DFT results

* rhombohedral CaRuCu2 (R3m): DFT-r2SCAN energy of formation 0.2 eV per atom
* rhombohedral CdTl4Sb4Te (R3m): PET-MAD-S 1.6 (machine-learned potential) energy of formation 0.0 eV per atom
* rhombohedral TlLaSTe (R3m): DFT-r2SCAN energy of formation -1.6 eV per atom
* tetragonal RbNaMgSe2 (I-4m2): DFT-r2SCAN energy of formation -1.4 eV per atom
* cubic LiHfCu4 (F-43m): DFT-r2SCAN energy of formation -0.1 eV per atom
* orthorhombic Zr3HfTi2Ge2Si (Amm2): PET-OMat-S (machine-learned potential) energy of formation -0.7 eV per atom
* Zr3HfCN3 (Amm2): rMS-RPBEl (remark: doubtful: it includes the strain energy of another functional's geometry) energy of formation -1.5 eV per atom
* trigonal AsSeI (P3m1): rev-vdW-DF2 energy of formation -0.3 eV per atom
* Ag2PbSiTe4 (I-42m): DFT-r2SCAN energy of formation -0.2 eV per atom
* rhombohedral MgVI4 (R-3m): PET-OMat-S+D3(BJ) (machine-learned potential) energy of formation -1.0 eV per atom
* Sc4Zr2Al2ON (I4/mmm): DFT-HSE06 energy of formation -1.3 eV per atom
* monoclinic CdZnSeTe (Cc): DFT (LDA) (remark: doubtful: it includes the strain energy of another functional's geometry) energy of formation -0.5 eV per atom